compound, case, method, result
Mg-substituted polar orthorhombic Hf0.75Zr0.25O2 with Mg on 6.25% of cation sites and 3.12% of the O sites vacant to compensate it, "zero external stress, random alloy modelled by one Hf23Zr7Mg2O62 SQS", r2SCAN+rVV10, mean Bader charge of Mg 1.77 e; mean Bader charge of Hf 2.73 e; mean Bader charge of Zr 2.68 e; mean Bader charge of O -1.37 e
polar orthorhombic (Pca21) Hf0.75Zr0.25O2 with Mg on 3.12% of the cation sites and compensating vacancies on 1.56% of the O sites, "stress-free, one quasi-random Hf23Zr8MgO63 cell", r2SCAN+rVV10, mean Bader charge of Mg 1.77 e; mean Bader charge of Hf 2.73 e; mean Bader charge of Zr 2.68 e; mean Bader charge of O -1.37 e
"(Mg,Mo)-codoped HfO2 in the non-polar Pbcn phase, with Mg on 6.25% and Mo on 6.25% of cation sites", "zero external stress, random alloy modelled by one Hf28Mg2Mo2O64 SQS", r2SCAN+rVV10, mean Bader charge of Mg 1.77 e; mean Bader charge of Hf 2.73 e; mean Bader charge of Mo 2.90 e; mean Bader charge of O -1.34 e
Mg-substituted polar orthorhombic HfO2 with Mg on 3.12% of cation sites and 1.56% of the O sites vacant to compensate it, "lattice-matched to the polar phase's (001) plane under +2% biaxial strain, own minimum-energy orientation, cation disorder from a single Hf31MgO63 SQS", r2SCAN+rVV10, mean Bader charge of Mg 1.77 e; mean Bader charge of Hf 2.73 e; mean Bader charge of O -1.37 e
"vacancy-compensated Mg-doped HfO2 (monoclinic, P21/c) with 6.25% Mg on cation sites and 3.12% vacancies on O sites", "lattice-matched to the polar phase's (001) plane under -2% biaxial strain, own minimum-energy orientation, cation disorder from a single Hf30Mg2O62 SQS", r2SCAN+rVV10, mean Bader charge of Mg 1.76 e; mean Bader charge of Hf 2.71 e; mean Bader charge of O -1.37 e